We ran RPBE//r2SCAN+rVV10 on the ligand transfer F* + SiCl(CH3)3 → Cl* + SiF(CH3)3, which hands Cl to a top Si atom (originally bonded to 3 O and 1 F) on α-cristobalite SiO2(101) with an F coverage of 4.9 nm⁻² (1.63 nm² cell) (remark: not checked against measurements) and found that its binding energy of the reactant on the surface before reaction (negative if bound) is 0.23 eV, its reaction energy ΔE = E(separated products) − E(separated reactants) is 0.17 eV, its energy of the adsorbed product state with respect to the separated reactants is 0.37 eV and its product desorption energy is -0.20 eV.

We ran optB88-vdW//rev-vdW-DF2 on the reaction Ru(cymene)(chd)(g) + 16 HCOOH(g) → Ru(s) + 32 CO(g) + 27 H2(g) (chd: 1,3-cyclohexadiene, cymene: p-cymene) (remark: this method missed its lab check, putting depositions too far uphill) and found that its reaction energy (electronic) is 37.89 eV, its reaction Gibbs energy at 200 °C with all gaseous species at partial pressures of 1 bar is 2.91 eV, its reaction Gibbs energy at 300 °C with all gaseous species at partial pressures of 1 bar is -2.91 eV and its reaction Gibbs energy at 400 °C with all gaseous species at partial pressures of 1 bar is -8.77 eV.